AgCu9 in Pmmm, #47 | r²SCAN+rVV10 | density of states within about 0.2 eV of the Fermi level 0.277 states/eV per atom